Relaxed structures from a DFT study of Al on Si's site near the interface of SiO2 on the polar faces of Al0.25Ga0.75N

They can include metastable forms and reference structures, such as a clean host or a free molecule. Learned potentials proposed many of the starting structures, and made any amorphous part.

A periodic cell (Al21Ga59H6N75O73Si32, net moment 1 μB), relaxed in r2SCAN:
266
Lattice="11.4786 0 0 -0.4415 11.4701 0 0.8757 -0.6175 24.9292" pbc="T T T"
N 2.289 8.838 0.443
N 8.485 7.174 0.49
N 4.616 11.06 0.582
N 9.394 4.153 0.684
N 6.232 4.891 0.745
N 3.285 5.715 0.718
N 0.15 6.444 0.702
N 5.413 7.929 0.684
N 1.024 3.392 0.847
N 10.745 9.562 0.842
N 7.776 10.322 0.838
N 1.87 0.413 0.862
N 10.365 1.13 0.927
N 7.217 1.901 0.865
N 4.124 2.694 0.95
Ga 10.283 7.711 1.232
Ga 4.085 9.297 1.212
Ga 6.785 0.081 1.347
Ga 3.735 0.845 1.305
Ga 11.145 4.698 1.338
Ga 8.022 5.404 1.254
Ga 1.91 7.031 1.264
Ga 7.21 8.513 1.305
Al 1.042 10.064 1.279
Ga 9.005 2.389 1.405
Ga 2.776 3.973 1.424
Al 5.01 6.172 1.375
Al 9.476 10.852 1.435
Al 0.584 1.654 1.456
Ga 5.902 3.167 1.497
N 8.027 5.449 3.243
N 10.266 7.722 3.211
N 4.098 9.226 3.216
N 1.092 9.984 3.197
N 6.768 0.088 3.299
N 3.719 0.855 3.281
N 0.617 1.645 3.32
N 11.162 4.691 3.285
N 4.997 6.219 3.276
N 1.963 7.014 3.252
N 7.151 8.485 3.256
N 9.436 10.795 3.308
N 8.967 2.405 3.35
N 5.903 3.205 3.409
N 2.799 3.999 3.357
Ga 1.942 0.328 3.874
Ga 10.316 1.123 3.929
Ga 4.114 2.656 3.94
Ga 1.023 3.436 3.944
Ga 9.384 4.21 3.926
Al 6.31 4.977 3.918
Al 3.252 5.75 3.907
Ga 0.156 6.484 3.875
Ga 8.507 7.224 3.891
Al 5.414 7.989 3.865
Al 2.373 8.761 3.877
Ga 10.772 9.502 3.862
Ga 7.654 10.274 3.917
Ga 4.567 11.019 3.913
Ga 7.202 1.873 3.966
N 1.931 0.341 5.821
N 6.316 4.975 5.813
N 3.22 5.759 5.811
N 8.515 7.249 5.845
N 5.403 8.029 5.778
N 2.395 8.739 5.801
N 10.763 9.514 5.81
N 10.309 1.112 5.867
N 7.185 1.839 5.905
N 4.108 2.655 5.879
N 0.987 3.444 5.877
N 9.436 4.215 5.877
N 0.178 6.454 5.851
N 7.618 10.31 5.877
N 4.595 11.006 5.879
Al 1.919 6.989 6.427
Al 6.759 0.087 6.485
Ga 3.699 0.843 6.465
Ga 0.608 1.623 6.465
Ga 8.973 2.398 6.457
Ga 5.891 3.189 6.485
Ga 2.772 3.961 6.457
Al 11.18 4.699 6.455
Ga 8.069 5.468 6.51
Ga 4.999 6.247 6.501
Ga 10.295 7.745 6.463
Ga 7.165 8.507 6.497
Al 4.126 9.256 6.452
Ga 1.048 10.027 6.45
Ga 9.425 10.78 6.455
N 11.187 4.665 8.34
N 1.92 6.97 8.329
N 6.76 0.108 8.384
N 3.679 0.891 8.412
N 0.637 1.571 8.416
N 8.975 2.383 8.387
N 5.864 3.227 8.441
N 2.801 3.918 8.395
N 10.268 7.772 8.41
N 4.156 9.233 8.367
N 1.052 10.09 8.403
N 9.433 10.769 8.404
N 8.025 5.447 8.461
N 5.046 6.241 8.494
N 7.119 8.481 8.461
Al 4.114 2.678 8.936
Ga 0.113 6.465 8.948
Al 1.966 0.356 9.015
Ga 10.305 1.103 8.96
Ga 7.198 1.907 9.027
Ga 9.414 4.182 8.998
Ga 3.257 5.689 9.039
Ga 2.355 8.771 8.955
Ga 7.65 10.276 9.018
Ga 4.557 11.04 9.022
Ga 1.029 3.378 9.051
Al 6.311 4.952 9.131
Ga 8.505 7.243 9.104
Al 5.399 8.007 9.143
Ga 10.78 9.534 9.101
N 4.093 2.734 10.775
N 2.038 0.384 10.907
N 10.304 1.062 10.92
N 9.432 4.116 10.904
N 0.143 6.472 10.871
N 2.304 8.715 10.89
N 7.675 10.271 10.929
N 7.266 1.917 10.991
N 0.986 3.261 11.003
N 3.179 5.721 11.026
N 8.517 7.239 11.047
N 4.541 11.021 11.014
N 6.309 4.932 11.09
N 5.3 8.071 11.117
N 10.815 9.558 11.078
Al 1.857 6.97 11.204
Ga 6.793 0.104 11.533
Ga 3.802 0.995 11.459
Al 9.027 2.396 11.491
Ga 11.206 4.648 11.516
Al 0.598 1.453 11.579
Ga 5.816 3.089 11.591
Al 3.905 9.341 11.649
Ga 9.41 10.758 11.631
Ga 2.742 3.883 11.66
Ga 8.151 5.411 11.658
Ga 10.325 7.729 11.74
Ga 7.166 8.518 11.667
Ga 1.115 10.151 11.709
Ga 4.958 6.216 11.791
O 0.494 0.418 13.021
O 5.091 1.995 13.037
O 9.815 2.063 13.034
O 2.664 9.792 13.12
H 2.803 3.776 13.179
O 6.978 -0.021 13.305
O 11.404 5.109 13.252
H 10.48 7.822 13.265
O 8.699 5.172 13.364
O 7.307 8.847 13.457
O 5.025 6.039 13.617
O 9.052 10.829 13.66
Al 10.589 0.751 14.04
Si 7.455 10.344 14.02
Si 10.095 5.136 14.174
Si 5.226 2.289 14.645
O 3.339 7.739 14.586
Si 3.02 9.313 14.679
O 6.421 3.417 14.757
O 4.387 10.111 14.909
Si 4.193 6.397 14.951
O 3.76 2.757 15.148
O 10.123 3.804 15.095
O 10.151 6.415 15.2
O 3.046 5.284 15.253
O 5.641 1.048 15.584
O 10.899 1.361 15.598
O 6.919 10.457 15.558
O 1.177 3.356 15.655
Si 2.722 3.801 15.818
O 1.906 9.538 15.827
O 7.786 5.57 15.896
Si 5.389 10.942 15.865
Si 11.127 2.903 15.993
Si 7.137 4.066 16.068
O 5.096 6.626 16.321
Si 8.995 6.625 16.292
O 8.704 8.232 16.479
O 10.944 9.666 16.64
O 8.134 2.993 16.749
O 5.924 4.286 17.127
Si 0.988 9.399 17.17
Si 9.496 9.375 17.337
O 2.994 3.804 17.391
O 4.904 10.581 17.356
O 10.64 3.143 17.541
O 8.611 10.712 17.61
Si 5.609 5.788 17.651
O 9.494 6.167 17.763
O 1.08 7.939 17.918
Si 9.102 2.973 18.062
O 1.462 10.54 18.241
O 6.941 6.281 18.487
Si 3.152 4.631 18.746
O 4.401 5.67 18.709
O 8.961 1.575 18.841
O 9.898 8.899 18.839
Si 5.396 -0.436 18.908
Si 8.5 0.039 18.936
Si 8.444 5.768 18.933
O 1.846 5.555 18.988
O 4.5 0.906 19.115
O 8.586 4.153 19.068
O 6.923 -0.025 19.155
Si 1.394 7.078 19.285
Si 1.704 -0.356 19.761
O 3.423 3.454 19.81
O 4.48 9.746 19.797
O 2.105 1.2 19.95
O 2.613 7.844 20.019
Si 3.593 1.871 20.073
Si 9.971 9.834 20.175
O 8.674 10.776 20.248
O 11.211 10.861 20.178
O 8.915 6.486 20.297
O 11.589 6.892 20.28
Si 3.291 9.133 20.722
O 2.179 10.305 20.818
Si 10.197 7.123 21.062
O 10.05 8.717 21.32
O 4.336 1.897 21.504
O 5.789 -0.256 22.078
O 3.652 8.676 22.247
Si 5.246 1.158 22.591
O 10.113 6.459 22.572
O 5.345 4.179 23.233
O 1.558 7.311 23.231
O 6.154 8.635 23.155
O 11.48 4.27 23.283
O 2.749 4.701 23.34
O 6.445 1.932 23.37
O 10.193 1.912 23.38
O 8.778 4.103 23.379
O 7.399 6.252 23.394
O 1.545 0.881 23.493
O 4.679 6.605 23.534
Si 2.697 8.383 23.546
Ga 6.016 10.373 23.52
O 8.203 -0.563 23.561
O 8.736 8.327 23.564
O 10.338 10.347 23.613
O 4.129 0.647 23.732
Ga 7.016 3.714 23.725
Ga 1.185 5.573 23.675
Si 8.956 6.741 23.677
O 1.993 9.863 23.668
Si 10.205 3.457 23.794
Si 4.2 5.073 23.845
Si 6.149 7.234 23.834
Ga 11.279 0.591 23.875
Si 2.712 -0.056 24.03
Si 8.864 9.855 23.994
H 11.566 9.038 24.75
H 8.056 1.255 24.769
H 1.928 2.764 24.75
H 5.092 2.121 24.866

A periodic cell (Al21Ga59H6N75O73Si32, charge +1), relaxed in r2SCAN:
266
Lattice="11.4786 0 0 -0.4415 11.4701 0 0.8757 -0.6175 24.9292" pbc="T T T"
N 2.288 8.841 0.447
N 8.484 7.178 0.489
N 4.615 11.064 0.587
N 9.393 4.159 0.69
N 6.231 4.897 0.748
N 3.284 5.72 0.723
N 0.149 6.449 0.706
N 5.412 7.933 0.685
N 10.744 9.565 0.848
N 7.775 10.324 0.842
N 1.87 0.417 0.868
N 10.364 1.134 0.933
N 7.215 1.905 0.869
N 1.023 3.397 0.853
N 4.122 2.698 0.952
Ga 10.281 7.715 1.229
Ga 4.083 9.3 1.212
Ga 6.784 0.084 1.346
Ga 3.735 0.848 1.306
Ga 11.144 4.704 1.337
Ga 8.021 5.411 1.252
Ga 1.909 7.035 1.264
Ga 7.209 8.516 1.303
Al 1.041 10.068 1.279
Ga 9.004 2.394 1.403
Ga 2.775 3.978 1.425
Al 5.008 6.178 1.377
Al 9.475 10.856 1.434
Al 0.584 1.658 1.456
Ga 5.9 3.172 1.495
N 8.026 5.455 3.246
N 10.266 7.727 3.215
N 4.097 9.231 3.22
N 1.091 9.99 3.202
N 6.767 0.092 3.303
N 3.718 0.859 3.286
N 0.616 1.65 3.326
N 11.161 4.698 3.291
N 4.996 6.224 3.28
N 1.962 7.019 3.256
N 7.15 8.49 3.258
N 9.435 10.801 3.313
N 8.966 2.411 3.354
N 5.902 3.21 3.411
N 2.799 4.003 3.362
Ga 1.941 0.332 3.872
Ga 10.314 1.129 3.923
Ga 4.113 2.66 3.94
Ga 1.023 3.443 3.941
Ga 9.383 4.218 3.92
Al 6.308 4.982 3.917
Al 3.251 5.756 3.907
Ga 0.157 6.492 3.873
Ga 8.506 7.23 3.89
Al 5.413 7.994 3.865
Al 2.373 8.766 3.879
Ga 10.773 9.508 3.86
Ga 7.652 10.278 3.913
Ga 4.565 11.022 3.913
Ga 7.199 1.877 3.962
N 1.931 0.345 5.827
N 6.315 4.978 5.816
N 3.22 5.764 5.815
N 8.515 7.254 5.849
N 5.403 8.033 5.782
N 2.394 8.745 5.807
N 10.763 9.519 5.816
N 10.31 1.115 5.87
N 7.186 1.842 5.905
N 4.109 2.659 5.883
N 0.988 3.45 5.88
N 9.436 4.22 5.878
N 0.178 6.461 5.856
N 7.617 10.313 5.88
N 4.595 11.01 5.884
Ga 8.971 2.405 6.445
Al 11.18 4.707 6.449
Al 1.92 6.995 6.429
Ga 9.422 10.784 6.446
Al 6.758 0.09 6.486
Ga 3.701 0.847 6.466
Ga 0.61 1.629 6.457
Ga 5.892 3.191 6.484
Ga 2.776 3.966 6.455
Ga 8.067 5.474 6.505
Ga 4.999 6.252 6.5
Ga 10.295 7.75 6.463
Ga 7.163 8.511 6.495
Al 4.125 9.26 6.456
Ga 1.049 10.03 6.455
N 11.19 4.667 8.344
N 1.923 6.973 8.335
N 6.764 0.108 8.388
N 3.683 0.892 8.416
N 0.643 1.575 8.413
N 8.981 2.381 8.38
N 5.872 3.223 8.444
N 2.806 3.92 8.396
N 10.27 7.775 8.416
N 4.156 9.234 8.373
N 1.054 10.094 8.411
N 9.435 10.761 8.403
N 8.029 5.447 8.462
N 5.049 6.242 8.497
N 7.121 8.479 8.465
Al 4.12 2.677 8.934
Ga 0.121 6.47 8.946
Al 1.971 0.358 9.025
Ga 10.311 1.102 8.952
Ga 7.207 1.905 9.036
Ga 1.036 3.381 9.04
Ga 9.415 4.181 8.992
Ga 3.261 5.692 9.038
Ga 2.357 8.776 8.969
Ga 7.651 10.276 9.02
Ga 4.558 11.04 9.025
Al 6.311 4.95 9.129
Ga 8.506 7.245 9.099
Al 5.398 8.007 9.147
Ga 10.788 9.538 9.109
N 4.101 2.735 10.775
N 2.042 0.394 10.919
N 10.311 1.046 10.876
N 9.437 4.101 10.899
N 0.146 6.467 10.875
N 2.3 8.717 10.904
N 7.681 10.264 10.931
N 7.282 1.912 11.001
N 0.989 3.256 10.998
N 3.181 5.717 11.029
N 4.541 11.021 11.013
N 6.312 4.927 11.088
N 8.518 7.227 11.05
N 5.3 8.07 11.123
N 10.816 9.551 11.089
Al 1.862 6.973 11.216
Ga 6.79 0.101 11.531
Ga 3.81 1 11.482
Al 9.051 2.376 11.543
Ga 11.205 4.638 11.514
Al 0.578 1.447 11.582
Ga 5.826 3.082 11.594
Ga 2.75 3.88 11.644
Ga 9.414 10.767 11.647
Ga 8.14 5.403 11.652
Ga 10.322 7.725 11.721
Ga 7.159 8.519 11.675
Al 3.9 9.347 11.659
Ga 4.959 6.217 11.796
Ga 1.11 10.174 11.752
O 0.468 0.374 13.001
O 5.085 1.974 13.028
O 9.855 2.115 13.064
O 2.657 9.814 13.125
H 2.787 3.757 13.17
O 11.408 5.095 13.247
O 6.962 -0.047 13.3
O 8.711 5.093 13.342
H 10.461 7.777 13.262
O 7.332 8.836 13.461
O 5.036 6.027 13.615
O 9.041 10.851 13.652
Al 10.572 0.791 14.034
Si 7.456 10.338 14.026
Si 10.104 5.111 14.176
O 3.332 7.729 14.54
Si 5.223 2.275 14.641
O 6.423 3.396 14.744
Si 3.018 9.304 14.679
Si 4.189 6.395 14.941
O 4.397 10.081 14.906
O 3.756 2.757 15.124
O 10.124 6.434 15.148
O 10.145 3.834 15.155
O 3.041 5.279 15.23
O 5.625 1.03 15.576
O 10.924 1.359 15.6
O 6.917 10.454 15.56
O 1.188 3.355 15.674
Si 2.732 3.802 15.819
O 1.91 9.519 15.829
O 7.781 5.567 15.851
Si 5.382 10.926 15.868
Si 11.146 2.892 16.023
Si 7.137 4.061 16.054
O 5.081 6.632 16.313
Si 8.981 6.627 16.27
O 8.702 8.232 16.467
O 10.946 9.653 16.636
O 8.139 2.999 16.743
O 5.922 4.293 17.103
Si 0.988 9.389 17.173
Si 9.497 9.371 17.333
O 3.031 3.812 17.384
O 4.888 10.57 17.355
O 10.645 3.119 17.566
Si 5.609 5.792 17.64
O 8.615 10.709 17.605
O 9.493 6.148 17.728
O 1.082 7.931 17.92
Si 9.097 2.967 18.066
O 1.463 10.534 18.238
O 6.952 6.285 18.456
Si 3.165 4.633 18.747
O 4.416 5.671 18.712
O 8.94 1.57 18.841
O 9.894 8.889 18.834
Si 5.388 -0.443 18.907
Si 8.495 0.03 18.933
Si 8.45 5.767 18.914
O 1.855 5.551 18.98
O 6.918 -0.042 19.145
O 4.5 0.904 19.115
O 8.583 4.154 19.064
Si 1.397 7.07 19.286
Si 1.698 -0.36 19.756
O 3.425 3.451 19.807
O 4.474 9.746 19.805
O 2.1 1.197 19.941
O 2.613 7.836 20.026
Si 3.586 1.868 20.066
Si 9.967 9.828 20.169
O 8.668 10.766 20.244
O 11.204 10.859 20.168
O 8.921 6.489 20.275
O 11.593 6.88 20.28
Si 3.282 9.131 20.724
O 2.168 10.301 20.819
Si 10.198 7.119 21.053
O 10.053 8.713 21.317
O 4.317 1.891 21.506
O 5.811 -0.241 22.077
O 3.647 8.687 22.254
Si 5.236 1.164 22.588
O 10.105 6.456 22.565
O 5.342 4.177 23.237
O 1.555 7.313 23.236
O 6.148 8.639 23.157
O 11.481 4.269 23.289
O 2.746 4.699 23.347
O 6.432 1.946 23.369
O 10.185 1.912 23.392
O 8.779 4.109 23.383
O 7.395 6.252 23.396
O 1.546 0.89 23.503
O 4.679 6.604 23.533
Si 2.69 8.388 23.548
Ga 6.015 10.375 23.525
O 8.201 -0.558 23.569
O 8.732 8.33 23.565
O 10.338 10.349 23.62
O 4.134 0.63 23.731
Ga 7.019 3.733 23.725
Ga 1.183 5.575 23.673
Si 8.955 6.743 23.673
O 1.98 9.863 23.679
Si 10.205 3.46 23.798
Si 4.196 5.075 23.849
Si 6.146 7.236 23.835
Ga 11.279 0.593 23.874
Si 2.709 -0.056 24.034
Si 8.863 9.858 23.995
H 8.06 1.259 24.772
H 1.926 2.769 24.756
H 11.564 9.043 24.755
H 5.088 2.126 24.867

A periodic cell (Al21Ga59H6N75O73Si32, charge +1), relaxed in r2SCAN:
266
Lattice="11.4786 0 0 -0.4415 11.4701 0 0.8757 -0.6175 24.9292" pbc="T T T"
N 2.287 8.848 0.439
N 8.486 7.19 0.485
N 4.614 11.076 0.593
N 9.393 4.164 0.697
N 3.283 5.726 0.729
N 0.149 6.453 0.717
N 5.413 7.94 0.688
N 6.232 4.902 0.758
N 10.746 9.576 0.847
N 7.774 10.332 0.837
N 1.867 0.419 0.865
N 10.36 1.138 0.935
N 7.216 1.911 0.88
N 1.021 3.4 0.863
N 4.124 2.705 0.967
Ga 10.282 7.724 1.235
Ga 4.082 9.309 1.212
Ga 3.731 0.856 1.316
Ga 8.023 5.418 1.258
Ga 1.91 7.043 1.27
Ga 7.209 8.523 1.307
Al 1.044 10.071 1.286
Ga 6.783 0.091 1.359
Ga 9.004 2.399 1.418
Ga 2.774 3.983 1.436
Ga 11.143 4.707 1.353
Al 5.008 6.183 1.382
Al 9.473 10.862 1.444
Al 0.58 1.659 1.466
Ga 5.901 3.177 1.511
N 10.261 7.731 3.219
N 4.093 9.234 3.225
N 1.087 9.992 3.209
N 6.764 0.095 3.316
N 3.71 0.86 3.294
N 0.611 1.648 3.335
N 11.156 4.696 3.305
N 8.025 5.456 3.255
N 4.993 6.227 3.286
N 1.958 7.022 3.264
N 7.147 8.493 3.262
N 9.431 10.804 3.321
N 8.963 2.411 3.369
N 5.899 3.209 3.429
N 2.793 4.003 3.374
Ga 1.935 0.334 3.889
Ga 10.311 1.129 3.947
Ga 9.377 4.215 3.941
Al 6.306 4.984 3.923
Al 3.247 5.757 3.913
Ga 0.15 6.493 3.88
Ga 8.502 7.232 3.896
Al 5.41 7.998 3.869
Al 2.368 8.769 3.886
Ga 10.767 9.51 3.871
Ga 7.65 10.279 3.925
Ga 4.559 11.026 3.92
Ga 7.2 1.879 3.984
Ga 4.107 2.658 3.95
Ga 1.018 3.439 3.957
N 1.921 0.345 5.843
N 6.308 4.979 5.823
N 3.213 5.762 5.821
N 5.398 8.035 5.79
N 2.385 8.747 5.818
N 10.754 9.52 5.826
N 10.302 1.117 5.895
N 7.183 1.843 5.936
N 4.097 2.65 5.897
N 0.979 3.442 5.897
N 9.425 4.212 5.905
N 0.168 6.46 5.863
N 8.507 7.253 5.856
N 7.612 10.313 5.89
N 4.583 11.012 5.894
Al 1.911 6.993 6.429
Al 6.748 0.081 6.489
Ga 3.686 0.84 6.491
Ga 0.601 1.621 6.491
Ga 8.971 2.396 6.491
Ga 5.876 3.196 6.485
Ga 2.767 3.964 6.459
Al 11.175 4.705 6.457
Ga 8.058 5.476 6.514
Ga 4.991 6.253 6.502
Ga 10.284 7.751 6.47
Ga 7.16 8.511 6.506
Al 4.119 9.261 6.46
Ga 1.035 10.033 6.466
Ga 9.416 10.783 6.472
N 11.182 4.675 8.349
N 1.912 6.971 8.338
N 6.742 0.092 8.392
N 5.84 3.232 8.449
N 2.794 3.919 8.403
N 10.251 7.776 8.425
N 4.148 9.235 8.38
N 1.031 10.096 8.43
N 9.422 10.774 8.425
N 3.66 0.879 8.458
N 0.629 1.568 8.457
N 8.967 2.376 8.459
N 8.011 5.453 8.476
N 5.041 6.24 8.501
N 7.117 8.484 8.479
Ga 0.105 6.482 8.945
Ga 2.344 8.778 8.945
Ga 10.315 1.075 9.017
Ga 7.143 1.893 8.988
Al 4.094 2.674 8.952
Ga 1.027 3.389 9.039
Ga 9.409 4.212 8.978
Ga 3.253 5.691 9.037
Ga 7.645 10.279 9.036
Al 1.947 0.348 9.067
Al 6.298 4.954 9.142
Ga 8.493 7.245 9.126
Al 5.396 8.004 9.141
Ga 10.757 9.535 9.122
Ga 4.55 11.03 9.052
N 4.07 2.719 10.796
N 9.429 4.132 10.914
N 0.13 6.497 10.875
N 2.296 8.719 10.875
N 1.978 0.374 11.008
N 10.275 1.125 11.035
N 7.209 1.907 10.964
N 0.987 3.29 10.994
N 3.174 5.725 11.031
N 7.679 10.286 10.956
N 6.3 4.925 11.116
N 8.505 7.228 11.084
N 5.309 8.06 11.105
N 10.779 9.576 11.106
N 4.543 11.01 11.067
Al 8.959 2.396 11.194
Al 1.853 6.975 11.189
Ga 3.791 0.982 11.498
Ga 11.214 4.681 11.486
Ga 6.79 0.101 11.593
Al 0.582 1.527 11.562
Ga 5.79 3.088 11.595
Ga 2.741 3.896 11.671
Ga 8.135 5.405 11.707
Ga 7.158 8.526 11.673
Al 3.921 9.298 11.661
Ga 1.11 10.071 11.733
Ga 9.396 10.793 11.687
Ga 4.95 6.225 11.796
Ga 10.306 7.738 11.766
O 5.121 1.941 13.038
O 2.817 9.559 13.13
O 11.809 0.789 13.233
H 2.814 3.769 13.188
O 11.427 5.062 13.23
O 7.314 0.134 13.315
H 10.477 7.788 13.297
O 8.715 5.065 13.393
O 7.257 8.905 13.453
O 4.992 6.153 13.625
O 0.558 10.944 13.557
O 9.212 10.655 13.885
Si 7.545 10.355 14.08
Si 10.132 4.935 14.163
Si 5.249 2.267 14.643
O 6.383 3.454 14.742
Si 3.098 9.285 14.726
Al 11.108 -0.217 14.761
O 10.203 3.445 14.832
O 3.339 7.723 14.926
O 4.422 10.164 14.895
Si 4.22 6.368 15.024
O 3.77 2.668 15.148
O 3.107 5.205 15.251
O 10.237 6.129 15.283
O 5.736 1.061 15.589
O 1.216 3.265 15.588
O 6.917 10.43 15.578
O 11.092 1.125 15.808
Si 2.745 3.731 15.809
O 1.909 9.676 15.777
Si 11.194 2.728 15.914
O 7.805 5.531 15.921
Si 5.409 10.954 15.889
Si 7.135 4.033 16.067
Si 9.06 6.527 16.296
O 5.179 6.527 16.353
O 8.851 8.172 16.363
O 10.914 9.859 16.359
O 8.167 2.948 16.665
Si 0.976 9.493 17.091
O 5.969 4.202 17.183
Si 9.508 9.389 17.216
O 10.656 3.164 17.403
O 2.986 3.747 17.389
O 4.859 10.603 17.357
O 8.567 10.668 17.502
Si 5.636 5.704 17.699
O 9.504 6.185 17.805
O 1.01 8.019 17.797
Si 9.146 2.941 17.97
O 1.326 10.625 18.196
O 6.954 6.212 18.538
O 9.048 1.524 18.726
Si 3.11 4.629 18.718
O 4.398 5.618 18.718
O 10.089 9.009 18.675
Si 8.487 0.026 18.838
O 1.824 5.614 18.835
Si 5.375 -0.387 18.904
Si 8.461 5.707 18.949
O 8.629 4.091 19.005
O 6.913 0.049 19.072
O 4.471 0.948 19.114
Si 1.366 7.128 19.169
Si 1.658 -0.315 19.756
O 3.328 3.487 19.831
O 4.486 9.792 19.796
O 2.603 7.896 19.867
O 2.079 1.226 19.961
Si 3.563 1.908 20.086
Si 9.987 9.845 20.093
O 8.635 10.703 20.117
O 11.591 6.928 20.203
O 11.175 10.917 20.22
O 8.94 6.405 20.315
Si 3.274 9.139 20.665
O 2.148 10.299 20.751
Si 10.212 7.105 21.037
O 10 8.701 21.205
O 4.334 1.932 21.5
O 5.771 -0.231 22.086
O 3.611 8.633 22.174
Si 5.239 1.19 22.596
O 10.139 6.495 22.567
O 5.347 4.197 23.244
O 1.541 7.326 23.239
O 6.123 8.659 23.169
O 11.476 4.286 23.292
O 2.747 4.716 23.349
O 10.186 1.926 23.391
O 6.449 1.953 23.37
O 8.781 4.13 23.391
O 7.4 6.277 23.387
O 1.539 0.889 23.498
O 4.673 6.621 23.541
O 8.739 8.346 23.543
Si 2.699 8.387 23.522
Ga 6.014 10.401 23.526
O 8.203 -0.547 23.558
O 2.037 9.884 23.637
O 10.337 10.358 23.601
O 4.121 0.694 23.74
Ga 7.018 3.731 23.735
Ga 1.184 5.584 23.69
Si 8.963 6.76 23.668
Si 10.204 3.472 23.806
Si 6.145 7.251 23.837
Ga 11.273 0.601 23.881
Si 4.198 5.087 23.854
Si 2.717 -0.037 24.032
Si 8.863 9.87 23.991
H 8.057 1.267 24.783
H 1.923 2.772 24.766
H 11.564 9.05 24.754
H 5.089 2.132 24.883
